DFT results

crystal & case & method & remark & result \\
\hline
otherwise H-covered Ge(001)-2×1 & reaction Si(SiH3)4(g) → Si(SiH3)3* + SiH3* (dissociative adsorption) at the two atoms of one dimer (bare Ge and bare Ge), 2.56 nm² cell & transition-state theory on HSE06-D3(BJ)//r2SCAN+rVV10 & r2SCAN+rVV10 missed its lab check on barriers; a lower path may exist & log10 k$_{ads}$→TS (k in s⁻¹) at 300 °C 5.1; log10 k$_{ads}$→TS (k in s⁻¹) at 400 °C 6.2; log10 k$_{ads}$→TS (k in s⁻¹) at 500 °C 6.9 \\
β-Si3N4(0001) with 6.0 NH2 and 6.0 NH per nm² & reaction N-H* + B(OEt)3 → N-B(OEt)2* + EtOH (first ligand exchange), 1.50 nm² cell & transition-state theory on HSE06-D3(BJ)//r2SCAN+rVV10 with a ωB97M-V cluster correction & r2SCAN+rVV10 missed its lab check on barriers & log10 surface reaction rate constant (s⁻¹, from the adsorbed state, 100 °C) -4.9; log10 surface reaction rate constant (s⁻¹, from the adsorbed state, 200 °C) -1.3; log10 surface reaction rate constant (s⁻¹, from the adsorbed state, 300 °C) 1.1; log10 surface reaction rate constant (s⁻¹, from the adsorbed state, 400 °C) 2.8 \\
otherwise H-covered diamond(110) surface & reaction PH2* → PH* + H* (decomposition of an adsorbed fragment; the group's H moves to a surface C atom that is bonded to its site) at two bonded surface atoms (C-PH2 and bare C), 1.07 nm² surface cell & transition-state theory on HSE06-D3(BJ)//r2SCAN+rVV10 with a ωB97M-V cluster correction & r2SCAN+rVV10 missed its lab check on barriers & log₁₀(k/s⁻¹) for barrier crossing at 700 °C 8.9; log₁₀(k/s⁻¹) for barrier crossing at 900 °C 9.6; log₁₀(k/s⁻¹) for barrier crossing at 1100 °C 10.1 \\
α-cristobalite SiO$_2$(101) at 4.9 NH$_2$/nm² & etch step (*O)2Si(OH)2 + H2O(g) + H2O(g) → (*O)Si(OH)3 + *OH + H2O(g) (H2O breaking the Si-O back bond, with a second H2O as the proton's relay; once the site has reacted with 1 H2O), 1.63 nm² supercell & transition-state theory on r2SCAN+rVV10 & this method missed its lab check on barriers; a higher saddle may lie on the way; a lower path may exist; the products lie above the transition state; the surface is metastable, as it has a lower form & log10 of the elementary-step rate constant in s⁻¹ from the adsorbed state at T = 25 °C -5.1; log10 of the elementary-step rate constant in s⁻¹ from the adsorbed state at T = 250 °C 1.5; log10 of the elementary-step rate constant in s⁻¹ from the adsorbed state at T = 600 °C 4.9 \\
hydroxylated m-HfO$_2$($\bar{1}$11) with 2.3 terminal and 2.3 bridging OH per nm² & reaction O-H* + AsCl3 → O-AsCl2* + HCl (first ligand exchange), 1.31 nm² surface cell & transition-state theory on RPBE//r2SCAN+rVV10 & r2SCAN+rVV10 missed its lab check on barriers; the reference surface relaxed to a lower form; the surface rearranged as it relaxed & log10 surface reaction rate constant (s⁻¹, from the adsorbed state, 100 °C) 7.7; log10 surface reaction rate constant (s⁻¹, from the adsorbed state, 200 °C) 8.7 \\
Si$_{0.5}$Ge$_{0.5}$(100)-2×1 capped with one Cl per dimer atom & etch step (*Si)GeCl3 + Cl(g) → *Si• + GeCl4(g) (Cl• breaking the last Ge-Si back bond, from the Ge side; once the site has reacted with 2 Cl2), 1.22 nm² cell, Ge site starting with 2.17, 2.17 and 2.17 Å bonds to Cl and one 2.52 Å bond to Si & transition-state theory on RPBE//r2SCAN+rVV10 & r2SCAN+rVV10 missed its lab check on barriers; includes the strain of a crowded layer; one random arrangement of the alloy; semilocal DFT tends to lower or remove radicals' barriers & log10 k$_{ads}$→TS (s⁻¹) at 25 °C, adsorbed state as reactant 5.5 \\
AlN (10$\bar{1}$0) surface, NH$_2$:Al = 1:1 and H:N = 1:1 in the top layer, NH$_2$ on Al and H on N & reaction N-AlMe(OiPr)* + NH2 → N-Al(NH2)(OiPr)* + Me (ligand's substitution by a radical; following N-H* + AlMe2(OiPr) → N-AlMe(OiPr)* + CH4; the grafted Al is bonded to one N and one NH2 of the surface), surface cell area 0.93 nm² & transition-state theory on HSE06-D3(BJ)//r2SCAN+rVV10 & not checked against measurements & log10 k$_{ads}$→TS (k in s⁻¹) at 300 °C 0.7; log10 k$_{ads}$→TS (k in s⁻¹) at 400 °C 2.5 \\
β-PbF2(111) & ligand transfer F* + Si(CH3)4 → CH3* + SiF(CH3)3, which hands CH3 to a top Pb atom (originally bonded to 7 F), 1.35 nm² cell & transition-state theory on r2SCAN+rVV10 & this method missed its lab check on barriers; a lower path may exist; a surface atom is also pulled from its site & log10 k$_{ads}$→TS (s⁻¹) at 150 °C, adsorbed state as reactant -9.6; log10 k$_{ads}$→TS (s⁻¹) at 250 °C, adsorbed state as reactant -5.5; log10 k$_{ads}$→TS (s⁻¹) at 350 °C, adsorbed state as reactant -2.7 \\
otherwise H-saturated Ge(001)(2×1) & reaction F* + H* → HF(g) (recombinative desorption) at facing atoms of two dimer rows (Ge-F and Sn-H), surface cell area 2.56 nm² & transition-state theory on HSE06-D3(BJ)//r2SCAN+rVV10 with a ωB97M-V cluster correction & r2SCAN+rVV10 missed its lab check on barriers; a state with two lone dangling bonds may have a lower, spin-polarized form & log10 of the rate constant in s⁻¹ at 300 °C -4.9; log10 of the rate constant in s⁻¹ at 400 °C -2.2; log10 of the rate constant in s⁻¹ at 500 °C -0.2 \\
OH-covered bixbyite In$_2$O$_3$(111), bridging OH site density 3.4 per nm² & reaction O-InCl2* + H2O → O-InCl(OH)* + HCl (co-reactant's ligand exchange; following O-H* + InCl3 → O-InCl2* + HCl; the grafted In is bonded to one O and one OH of the surface), surface cell area 1.78 nm² & transition-state theory on ωB97M-V//r2SCAN+rVV10 & r2SCAN+rVV10 missed its lab check on barriers; a higher saddle may lie on the way; the products lie above the transition state; the saddle may be that of another motion & log10 k$_{ads}$→TS (k in s⁻¹) at 400 °C 2.3 \\
(100) face of β-ZrF$_4$ & ligand transfer F* + GaCl3 → Cl* + GaFCl2, which hands Cl to a top Zr atom (originally bonded to 6 F), surface unit cell of 1.54 nm² & transition-state theory on ωB97M-V//r2SCAN+rVV10 & r2SCAN+rVV10 missed its lab check on barriers; a higher saddle may lie on the way; the products lie above the transition state & log10 k$_{ads}$→TS (s⁻¹) at 150 °C, adsorbed state as reactant 6.3; log10 k$_{ads}$→TS (s⁻¹) at 250 °C, adsorbed state as reactant 7.4; log10 k$_{ads}$→TS (s⁻¹) at 350 °C, adsorbed state as reactant 8.1 \\
clean (110) surface of GaP & reaction Be (adatom) + Ga (top layer) → Be (top layer) + Ga (adatom) (an adatom's exchange into the top layer), surface cell area 1.25 nm² & transition-state theory on ωB97M-V//r2SCAN+rVV10 & not checked against measurements & log10 of the rate constant in s⁻¹ at 400 °C 9.6; log10 of the rate constant in s⁻¹ at 550 °C 10.2; log10 of the rate constant in s⁻¹ at 700 °C 10.6 \\
4H-SiC(0001) with one OH on each top Si atom & reaction O-H* + SiH3(NiPr2) → O-SiH3* + HNiPr2 (first ligand exchange), surface cell area 0.98 nm² & transition-state theory on HSE06-D3(BJ)//r2SCAN+rVV10 & r2SCAN+rVV10 missed its lab check on barriers; a higher saddle may lie on the way; a lower path may exist; on the hexagonally stacked one of this polytype's two terraces & log10 k$_{ads}$→TS (k in s⁻¹) at 100 °C 4.3; log10 k$_{ads}$→TS (k in s⁻¹) at 200 °C 6.0; log10 k$_{ads}$→TS (k in s⁻¹) at 300 °C 7.1; log10 k$_{ads}$→TS (k in s⁻¹) at 400 °C 7.9 \\
zinc-blende ZnS(110), one H$_2$S per top Zn site, one third split into SH and H & reaction S-H* + TiCl4 → S-TiCl3* + HCl (first ligand exchange), surface cell area 1.22 nm² & transition-state theory on rev-vdW-DF2//r2SCAN+rVV10 & r2SCAN+rVV10 missed its lab check on barriers; the reference surface relaxed to a lower form & log10 k$_{ads}$→TS (k in s⁻¹) at 300 °C 6.5; log10 k$_{ads}$→TS (k in s⁻¹) at 400 °C 7.4 \\
Si(100)-(2×1) with one Si–OH and one Si–H on every dimer (same-side OH ordering along the row) & reaction O-H* + O-SiH(NMe2)2* → (O)2SiH(NMe2)* + HNMe2 (later ligand exchange; following O-H* + SiH(NMe2)3 → O-SiH(NMe2)2* + HNMe2; the grafted Si is bonded to one O of the surface), 1.18 nm² surface cell & transition-state theory on HSE06-D3(BJ)//r2SCAN+rVV10 with a ωB97M-V cluster correction & r2SCAN+rVV10 missed its lab check on barriers; may be largely strain & log₁₀(k/s⁻¹) for barrier crossing at 100 °C -0.1; log₁₀(k/s⁻¹) for barrier crossing at 200 °C 2.7; log₁₀(k/s⁻¹) for barrier crossing at 300 °C 4.5; log₁₀(k/s⁻¹) for barrier crossing at 400 °C 5.8 \\
pristine Ti(0001) surface & reaction H2O → OH* + H* (dissociative adsorption), surface cell area 1.19 nm² & transition-state theory on r2SCAN+rVV10 & this method missed its lab check on barriers; r2SCAN+rVV10's magnetism here may be an artefact & log10 k$_{ads}$→TS (k in s⁻¹) at 100 °C 11.2; log10 k$_{ads}$→TS (k in s⁻¹) at 200 °C 11.3; log10 k$_{ads}$→TS (k in s⁻¹) at 300 °C 11.4; log10 k$_{ads}$→TS (k in s⁻¹) at 400 °C 11.5 \\
OH-covered bixbyite Y$_2$O$_3$(111), bridging OH site density 3.1 per nm² & reaction O-H* + AlMe3 → O-AlMe2* + CH4 (first ligand exchange), surface cell area 1.94 nm² & transition-state theory on HSE06-D3(BJ)//r2SCAN+rVV10 & r2SCAN+rVV10 missed its lab check on barriers; a lower path may exist & log10 k$_{ads}$→TS (k in s⁻¹) at 100 °C -6.2; log10 k$_{ads}$→TS (k in s⁻¹) at 200 °C -2.2; log10 k$_{ads}$→TS (k in s⁻¹) at 300 °C 0.4; log10 k$_{ads}$→TS (k in s⁻¹) at 400 °C 2.3 \\
hydroxylated MgO(111), with 13.1 bridging OH per nm² & etch step *Mg + *OH + HCl(g) + H2O(g) → *Mg-Cl + H2O(g) + H2O(g) (HCl turning OH into H2O, with H2O as the proton's relay), 0.91 nm² cell & transition-state theory on r2SCAN+rVV10 & not checked against measurements; a higher saddle may lie on the way; a lower path may exist; the products lie above the transition state; the saddle covers only a later part of the step; the saddle may be that of another motion & lg k, k in s⁻¹, from an intermediate at 25 °C -3.8; lg k, k in s⁻¹, from an intermediate at 250 °C 3.5; lg k, k in s⁻¹, from an intermediate at 600 °C 7.5 \\
GaN (000$\bar{1}$) face covered with adsorbed hydrogen & reaction B(C2H5)3(g) + H* → B(C2H5)2* + C2H6(g) (exchange with a surface group; the molecule's C atom bonds to the surface group's H atom, and the rest of the molecule stays on the surface) at a surface N atom, 3/4 ML H, 1.05 nm² supercell & transition-state theory on rev-vdW-DF2//r2SCAN+rVV10 & not checked against measurements & log10 k$_{ads}$→TS (k in s⁻¹) at 700 °C 2.1; log10 k$_{ads}$→TS (k in s⁻¹) at 900 °C 3.9; log10 k$_{ads}$→TS (k in s⁻¹) at 1100 °C 5.2 \\
clean (110) surface of InAs & reaction Bi (adatom) + As (top layer) → Bi (top layer) + As (adatom) (an adatom's exchange into the top layer), surface cell area 1.57 nm² & transition-state theory on HSE06-D3(BJ)//r2SCAN+rVV10 & not checked against measurements & log10 of the rate constant in s⁻¹ at 400 °C 6.0; log10 of the rate constant in s⁻¹ at 550 °C 7.2; log10 of the rate constant in s⁻¹ at 700 °C 8.0 \\
clean InN(0001)-2×2 with In adatoms & reaction B(C2H5)3(g) → B(C2H5)2* + C2H5* (dissociative adsorption; B(C2H5)2 goes to the In adatom and C2H5 to the In rest atom) at an adatom and the nearest rest atom (bare In and bare In), 1.30 nm² cell & transition-state theory on r2SCAN+rVV10 & this method missed its lab check on barriers; its electronic state is in doubt; the path was followed in a higher electronic state; the surface has already gained unpaired spins & log10 k$_{ads}$→TS (k in s⁻¹) at 400 °C 4.9; log10 k$_{ads}$→TS (k in s⁻¹) at 550 °C 6.4; log10 k$_{ads}$→TS (k in s⁻¹) at 700 °C 7.4 \\
clean TiO$_2$ anatase (101) & reaction SiCl3* → SiCl2* + Cl* (further dissociation; following Si2Cl6 → SiCl3* + SiCl3*; the grafted Si is bonded to one O of the surface; SiCl3 = trichlorosilyl), surface cell area 1.16 nm² & transition-state theory on rev-vdW-DF2//r2SCAN+rVV10 & not checked against measurements; other bonds change too & log10 k$_{IS}$→TS (k in s⁻¹, IS = start of the path) at 100 °C -8.3; log10 k$_{IS}$→TS (k in s⁻¹, IS = start of the path) at 200 °C -4.0; log10 k$_{IS}$→TS (k in s⁻¹, IS = start of the path) at 300 °C -1.2; log10 k$_{IS}$→TS (k in s⁻¹, IS = start of the path) at 400 °C 0.8 \\
hydroxylated (0001) surface of α-Al$_2$O$_3$ with a bridging OH density of 15.3 nm⁻² & reaction O-AlMe(OiPr)* + O3 → O-AlMe(OCMe2-OOOH)* (oxidant's insertion; following O-H* + AlMe2(OiPr) → O-AlMe(OiPr)* + CH4; the grafted Al is bonded to one O and one OH of the surface), surface cell area 1.37 nm² & transition-state theory on r2SCAN+rVV10 & not checked against measurements; a barrierless path may exist; a higher saddle may lie on the way; a lower path may exist; a spin crossing wasn't calculated; an electron probably moves on adsorption; its electronic state is in doubt; one determinant describes ozone poorly; the surface has already gained unpaired spins & log10 k$_{ads}$→TS (k in s⁻¹) at 100 °C 1.7; log10 k$_{ads}$→TS (k in s⁻¹) at 200 °C 4.1; log10 k$_{ads}$→TS (k in s⁻¹) at 300 °C 5.6; log10 k$_{ads}$→TS (k in s⁻¹) at 400 °C 6.7 \\
amorphous Ta$_2$O$_5$ with a surface OH density of 4.7 nm⁻² & reaction O-TaCl4* + H2O → O-TaCl3(OH)* + HCl (co-reactant's ligand exchange; following O-H* + TaCl5 → O-TaCl4* + HCl; the grafted Ta is bonded to one O of the surface; one surface proton has also moved), 1.27 nm² surface cell & transition-state theory on r2SCAN+rVV10 & this method missed its lab check on barriers; one patch of a glass that a learned potential made; the barrier may be largely the molecule's release from another site; the products lie above the transition state; the reference surface relaxed to a lower form & log10 surface reaction rate constant (s⁻¹, from the adsorbed state, 400 °C) 5.3 \\